Simulation summary

Ti3GaC [C2/m], Ta substituting for Ti (next to 1 C), 1 in 18 | optB88-vdW | D(E) averaged from about 0.4 eV below to about 0.4 eV above E_F: 0.774 states/eV per atom
tetragonal Ca2Au3InGa4 [#115], neutral Ca self-interstitial (Ca_i), 30-atom simulation cell | r²SCAN+D3(BJ)-ATM | D(E) averaged from about 0.4 eV below to about 0.4 eV above E_F: 0.359 states/eV per atom
monoclinic In7GaAs5Sb3 [#6], neutral As on the Sb site (AsSb) (site 2 of 3), 32-atom simulation cell, with respect to the elemental phases | r²SCAN+SOC (remark: doubtful: it includes the strain energy of another functional's geometry) | defect formation energy: -0.34 eV
cubic HfFe4Pt [#216], neutral Pt on the Fe site (PtFe), 24-atom simulation cell, with respect to the elemental phases | DFT (PBEsol) | defect formation energy: -0.33 eV
tetragonal EuFe2P2 [#139], neutral missing P atom (VP), 25-atom simulation cell | DFT (r2SCAN) (remark: doubtful) | D(E) averaged from about 0.4 eV below to about 0.4 eV above E_F: 1.175 states/eV per atom | spin polarization near E_F: 56.23 % | total spin moment per cell: 38.35 μ_B | maximum local spin moment: 6.404 μ_B
tetragonal HfTaMn2 [#123], Sc at the Hf position (ScHf), 1 out of 8 | PBEsol+DMFT | largest persistent d-electron local moment in the paramagnet: 0.320 μ_B | largest equal-time local magnetic moment of any d shell: 1.869 μ_B
orthorhombic Na3Sr2CaSb2Bi [#38] | r²SCAN+rVV10 | calculated largest energy gap near the Fermi level: 1.144 eV | calculated energy separation between the highest filled and lowest empty states: 1.144 eV
monoclinic V2SnPt2Se10 [#8], 2D slab, 1-layer slab | r²SCAN+D3(BJ) | total magnetic moment per atom: 0.15 μB/atom
cubic Cr2Al3 [#213], (001) slab, 6.5-Å-thick slab | DFT (r2SCAN) (remark: doubtful) | total magnetic moment per atom: 0.03 μB/atom
TaIr [I41/amd] | DFT (PBEsol) | D(E) averaged from about 0.4 eV below to about 0.4 eV above E_F: 0.596 states/eV per atom
tetragonal MgY2Au [#123], (110) slab, 7.8-Å-thick slab | AM05 | vacuum work function: 2.78 eV
tetragonal ZnAl2SiAs4 [#121] | DFT-LDA | harmonic mean of the directional hole effective masses: 0.217 m_e | G_H: 44.56 GPa | Young's modulus E in the Hill approximation: 112.0 GPa | C11: 117.6 GPa | C12: 55.67 GPa | C13: 56.59 GPa